Computed values

WC gives Rb₂ScGaBr₆ in #148 a formation energy of -1.79 eV atom⁻¹.

r2SCAN meta-GGA predicts that ZnTlAlSe₂STe in #1 has a formation energy of -0.65 eV atom⁻¹.

DFT (PBEsol) gives LaLuTa₂O₈ in #5 a formation energy of -3.27 eV atom⁻¹.

HSE06 hybrid DFT gives LiFeO₆Cl in #149 a formation energy of -0.31 eV atom⁻¹.